crystal	case	functional	remark	result
reaction Sc(Me-amd)* + H* → Sc* + HMe-amd* on Sc/Si-terminated ScSi(010) (axes c < a < b)	HMe-amd: N,N'-dimethylacetamidine, Me-amd: N,N'-dimethylacetamidinate	RPBE//rev-vdW-DF2	this method puts whole depositions too far uphill; the program warned about an electronic state	reaction energy relative to isolated adsorbed species, without coadsorbate interactions 2.06 eV
reaction Ir(Cp)* + H* → Ir* + CpH* on Ir(111)	-	optB88-vdW//rev-vdW-DF2	this method puts whole depositions too far uphill	reaction energy relative to isolated adsorbed species, without coadsorbate interactions 0.94 eV
the reaction HI* → H* + I* on Rh(111) precovered with 6.0 I per nm²	1.01 nm² cell	RPBE//rev-vdW-DF2	not checked against measurements	reaction energy relative to isolated adsorbed species, without coadsorbate interactions -0.86 eV
the reaction CH3CCH* → CH3CC* + H* on Al-terminated Al3Ta(110)	-	optB88-vdW//rev-vdW-DF2	not checked against measurements	reaction energy relative to isolated adsorbed species, without coadsorbate interactions 0.61 eV
PF₃* → PF₂* + F* on Al/Co-terminated CoAl(110)	-	rev-vdW-DF2	not checked against measurements	reaction energy relative to isolated adsorbed species, without coadsorbate interactions -0.43 eV
Ta(NH)I₂* → TaI₂* + NH* on the N-terminated ε-TaN(101̄1) surface	-	optB88-vdW//rev-vdW-DF2	this method puts whole depositions too far uphill	reaction energy relative to isolated adsorbed species, without coadsorbate interactions 0.46 eV
amorphous Si3N4 with 4.3 NH2 and 4.3 NH per nm²	reaction N-H* + Mo(MeCp)(CO)2(NO) → N-Mo(CO)2(NO)* + MeCpH (Mo(MeCp)(CO)2(NO) = dicarbonyl(methylcyclopentadienyl)(nitrosyl)molybdenum), 1.16 nm² cell	optB88-vdW//r²SCAN+rVV10	not checked against measurements; its edge-sharing tetrahedra may be unusually reactive; one patch of a glass that a learned potential made; the slab has a lower form	reaction energy from the separated reactants to the adsorbed products 0.08 eV; reaction energy to the fully separated products, referenced to the separated reactants 0.53 eV; net reaction energy with reactants and products at infinite separation and the surface annealed 0.21 eV; byproduct desorption energy, E_des 0.44 eV
the reaction SiIN(C(CH3)(NCH(CH3)2))(CH(CH3)2)* → SiN(C(CH3)(NCH(CH3)2))(CH(CH3)2)* + I* on Co/Si-terminated CoSi(100)	-	r²SCAN+rVV10//rev-vdW-DF2	not checked against measurements; the slab's lower magnetic state isn't used	reaction energy relative to isolated adsorbed species, without coadsorbate interactions 0.09 eV